DFT results

Within HSE06+D3(BJ), a Br<sub>Te</sub> center in ZrTe<sub>2</sub> (C2/m, monoclinic) (1 in 24) is found to have a near-Fermi-level density of states (DOS, window half-width ≈ 0.4 eV) of 0.221 states/eV per atom.